First-principles data

C15 TaCr₂, substitutional Ru impurity at the Cr site, 1 in every 16 substituted
functional: PET-OMat-S (machine-learned potential)
energy of substitution: 0.1 eV

NdIr₂Ge₂ (P4/nmm), (100) surface, 4.2 Å thick
functional: DFT-r2SCAN
surface energy γ: 1.3 J/m^2

ScPdIn₂ (C2/m)
functional: PET-MAD-S 1.6 (machine-learned potential)
E_form: -0.6 eV per atom

La₂RhIn₈ (Cmmm), substitutional Pb impurity at the In site (site 1 of 3), 1 in every 24 substituted
functional: OFR2
remark: doubtful: it includes the strain energy of another functional's geometry
energy of substitution: 0.0 eV

FePd₂Au (P4/mmm)
functional: DFT-HSE06
remark: doubtful: the run may have ended in a false, metastable or unconverged electronic or spin state
largest single-site spin moment (m_max): 3.524 Bohr magnetons

Ag₆Cu (I4/mmm), neutral Cu-site vacancy, 35-atom simulation cell
functional: DFT-PBEsol
N(E) within ~0.4 eV of E_F: 0.273 states/eV per atom

Ba₂Au₄AgSi₃ (P4̄m2)
functional: DFT-r2SCAN
N(E) within ~0.4 eV of E_F: 0.386 states/eV per atom

antiperovskite Co₃PdN, substitutional Cu impurity at the Pd site, 1 in every 8 substituted
functional: DFT-r2SCAN
N(E) within ~0.4 eV of E_F: 0.603 states/eV per atom
DOS spin polarization near E_F: -74.05 %
net μ_spin per cell: 44 Bohr magnetons
largest single-site spin moment (m_max): 1.789 Bohr magnetons

Ta2Se3Te (P-6m2), As substituting for Se (site 3 of 3), 1 in 18
functional: rev-vdW-DF2
energy of substitution: 1.6 eV

TiCr₂S₆ (C2/m)
functional: HISS
net magnetic moment μ: 0.5 μB per atom

In₂SnTe (I4̄2d), substitutional Bi impurity at the Sn site, 1 in every 8 substituted
functional: DFT-PBEsol
lattice constant a: 6.667 angstrom
length of lattice vector c: 13.11 angstrom
⟨d⟩ from the doped site to its 4 NNs: 2.917 angstrom
lattice volume change on a per-atom basis: 0.942 %

W₂IrRh (P4/mmm), (110) surface, 7.7 Å thick
functional: DFT-PBEsol
surface energy γ: 3.6 J/m^2